## AlAs0.375Sb0.625/Al0.5Ga0.5As0.5625Sb0.4375 on InP(110)
HSE06+SOC results
Ec(second layer) - Ec(first layer): 0.076 eV
Ev(first layer) - Ev(second layer): -0.010 eV
calculated energy gap of the first layer: 1.280 eV
calculated energy gap of the second layer: 1.346 eV

## amorphous Ba0.7Al0.3O1.15 on GaN
r2SCAN with hybrid band edges results
remark: a learned potential made the glass
valence band offset (barrier for holes from the semiconductor into the insulator): 0.265 eV

## a-Al2O3/crystalline Nb3ScN4 interface, with 2 O/nm² at the interface
DFT-r2SCAN results
remark: a learned potential made the glass
work function Φ of the detached electrode: 4.750 eV
unrelaxed work of separation: 3.065 J/m²

## Ni2B/ZnO(10-10) stack
DFT-r2SCAN results
interfacial energy γ: 1.41 J/m²

## CuPd(110) on HfO2(101) (tetragonal zirconia structure)
r2SCAN+rVV10 results
remark: this method failed a lab check: a work of adhesion's change between two substrates
work of separation (WoS): 1.26 J/m²
adhesion work (no more than twice the surface energy of the metal): 1.26 J/m²
contact angle θ: 111 deg

## film of cubic Lu2Ti2O7(110) on cubic Li2S(110)
r2SCAN+rVV10 results
work of interfacial separation: 0.71 J/m²
shortest distance across the interface: 1.87 Å
interface dipole (ID): -0.70 eV

## monolayer MoSSe (S side down)/NiSi2(111) interface
r2SCAN+rVV10 results
unrelaxed work of separation W_sep: 0.387 J/m²
vertical separation dz at the interface: 3.009 Å
WF of the contact: 4.561 eV
VL shift on addition of the two-dimensional layer: -0.539 eV

## film of cubic LaPb3(100) on trigonal BaSb2O6(10-12)
r2SCAN+rVV10 results
remark: this method failed a lab check: work of separation
work of interfacial separation: 1.78 J/m²

## Si-site Al at the interface of TiSi2(111) (C54 structure) with silicon (001), 1.12×10¹⁴ cm⁻²
DFT-HSE06 results
remark: an idealized interface; the same calculation in r2SCAN failed its lab check
electron Schottky barrier height shift, doped minus undoped: 0.03 eV

## ZnTe/MgS0.4375Te0.5625 on ZnTe(001)
HSE06+SOC results
Ec(second layer) - Ec(first layer): -0.043 eV
Ev(first layer) - Ev(second layer): 0.933 eV
calculated energy gap of the first layer: 1.989 eV
calculated energy gap of the second layer: 2.880 eV

## film of hexagonal AlB2(0001) on rhombohedral MgTiO3(0001)
r2SCAN+rVV10 results
shortest distance across the interface: 2.92 Å
interface dipole (ID): 0.57 eV

## NaTaO3/LaAlO3 on NaTaO3(001)
a dielectric-dependent hybrid+SOC results
Ev(first layer) - Ev(second layer): -0.406 eV
calculated energy gap of the first layer: 4.481 eV
calculated energy gap of the second layer: 5.395 eV

## Sc in place of Ni at the interface of NiSi(100) on Si(111), 0.65×10¹⁴ per cm²
DFT-r2SCAN results
remark: another sort of site lies lower; an idealized interface; this method failed its lab check
electron Schottky barrier height shift, doped minus undoped: 0.01 eV

## amorphous La0.7Sc0.3O1.5 on InGaAs2
r2SCAN with hybrid band edges results
remark: a learned potential made the glass; this method failed its lab check
conduction band offset (insulator minus the semiconductor): 2.641 eV
valence band offset (barrier for holes from the semiconductor into the insulator): 2.011 eV

## a-HfO2/crystalline Mo3Pt interface, with 7 O/nm² at the interface
DFT-r2SCAN results
remark: a learned potential made the glass; this method failed its lab check
eWF: 4.853 eV

## ZrRu/Si(100) stack
r2SCAN with HSE06 band edges results
remark: this method failed its lab check
n-type Schottky barrier height: 0.30 eV
p-type Schottky barrier height: 0.82 eV